Computed values

At the HSE06 level, a neutral Zn vacancy (site 1 of 2) in MgZn6O7 (R3) (28-atom cell) (remark: doubtful: the run may have ended in a false, metastable or unconverged electronic or spin state) shows a computed maximum gap around the Fermi energy of 2.280 eV, a computed HOMO-LUMO energy gap ΔE_HL of 0.000 eV and a maximum spin magnetic moment on a single atom of 0.515 Bohr magnetons.
According to rVV10, a sheet of HfTiV2Se8 (C2/m) (2 layers) has an average DOS within approximately ±0.2 eV of the Fermi level of 0.460 states/eV per atom, a spin polarisation near the Fermi level of 73.82 % and a maximum spin magnetic moment on a single atom of 1.202 Bohr magnetons.